Calculated properties

[LAK on r2SCAN geometries] a-InGaZnO4 (low density, 4.75 g/cc), O atom (bonded to 1 In and 2 Ga at 1.86 to 2.05 Å), defect-free, melt-quenched sample 1 (remark: such values missed their lab check; a learned potential made the glass): quadrupole coupling C_Q of ¹⁷O = 5.55 MHz